First-principles data

Ca2Ga (Pnma) by r2SCAN → optical dielectric constant (real part, 633 nm) -3.6, optical dielectric constant (imaginary part, 633 nm) 16